First-principles data

Within DFT (r2SCAN), InAlN2 (Cm) (+3.6% uniaxial strain along [010], other dimensions held) is found to have a mean distance to the nearest neighbour of 1.974 Å, a shortest distance from Al to its first shell of neighbours of 1.886 Å and a longest distance from Al to its first shell of neighbours of 2.033 Å.
Within DFT (PBE), Ti2Si3C5 (P3m1) (+0.8% uniaxial strain along [1-100]) is found to have a volume of 11.6 Å³ per atom.
Within PBE+D3(BJ), ScNbSe4 (P-6m2) (+2.4% biaxial strain in the (0001) plane, other dimensions held) is found to have a mean distance to the nearest neighbour of 2.662 Å, a shortest distance from Sc to its first shell of neighbours of 2.699 Å and a longest distance from Sc to its first shell of neighbours of 2.699 Å.
Ti3Ta3Al2C4 (P-3m1) (+2.4% biaxial strain in the (0001) plane) was studied in DFT (PBE), where its volume equals 13.5 Å³ per atom.